## antipolar orthorhombic Pbca Hf0.5Zr0.5O2 with a tin cation fraction of 6.25%, polar-phase (111) in-plane lattice, ε∥ = -2%, this phase in its lowest-energy epitaxial orientation, single quasirandom Hf15Zr15Sn2O64 supercell
r2SCAN+rVV10 results
effective coordination number around Sn: 6.8
average bond length of Sn: 2.113 Å
effective coordination number around Hf: 6.8
average bond length of Hf: 2.123 Å
effective coordination number around Zr: 6.8
average bond length of Zr: 2.134 Å

## antipolar orthorhombic Pbca ZrO2 with a tin cation fraction of 6.25%, polar-phase (111) in-plane lattice, ε∥ = +2%, this phase in its lowest-energy epitaxial orientation, single quasirandom Zr30Sn2O64 supercell
r2SCAN+rVV10 results
effective coordination number around Sn: 6.8
average bond length of Sn: 2.148 Å
effective coordination number around Zr: 6.8
average bond length of Zr: 2.165 Å
effective coordination number around O: 3.4
average bond length of O: 2.162 Å